r²SCAN+U run on MnSn(BO3)2 (space group R-3) finished: formation energy = -2.38 eV/atom
DFT (r2SCAN) run on Ni5GaAl2 (space group I4/mmm), (100) surface, no spin finished: work function = 4.85 eV
a calculation of effective masses (r²SCAN on HSE06's structure, without spin-orbit coupling) run on ordered ZnSe0.25S0.75 (space group R3m) finished: density-of-states mass of the electrons = 0.18 mₑ, density-of-states mass of the holes = 2.12 mₑ, mean hole mass = 0.92 mₑ, electrons' least distance to the next band, among the states near their edge = 1.02 eV, electron mass in the lightest direction = 0.19 mₑ, electron mass in the heaviest direction = 0.19 mₑ
r²SCAN+U run on Sr2CrWO6 (space group C2/m) finished: largest atomic moment = 2.34 μB, magnetisation = 0.00 T, lead of parallel spins over the best other order = -90 meV per magnetic atom